Calculated properties

## zinc-blende GaN(110) surface, 7.9 Å slab
PBEsol results
CBM depth below vacuum: 4.26 eV
measured: GaN (P63mc): electron affinity = 4.1 eV

## RuNiAl6 (P-6m2, No. 187), neutral Ni-on-Al antisite (NiAl) (next to 7 Al, 1 Ni and 3 Ru), supercell of 32 atoms
LDA results
density of electronic states g(E) within roughly 0.4 eV on either side of the Fermi level: 0.252 states/eV per atom

## W (Im-3m)
AM05 results
density of electronic states g(E) within roughly 0.4 eV on either side of the Fermi level: 0.474 states/eV per atom

## CuAl (R-3m, No. 166)
PBEsol results
unit-cell parameter a: 2.746 Å
cell parameter along the c axis: 12.24 Å

## α-quartz BeF2 (P3121), (0001) surface, 7.0 Å film
HSE06@PBE results
ionization energy: 11.57 eV

## In2PAs (P3m1, No. 156)
PBEsol0 results
calculated E_gap: 1.25 eV

## VO2, film with its surfaces parallel to the (100) planes, thickness ~11 Å, S replacing the outermost O atoms
PW91 results
electron work function: 5.87 eV

## TiSi2, film with its surfaces parallel to the (001) planes, thickness ~11 Å, V replacing the outermost Ti atoms
PBE results
electron work function: 3.89 eV